Formula  System  Method  Electron affinity [eV]
GaAlN2  (010)-cut slab, ~8 Å thick  HSEsol  2.53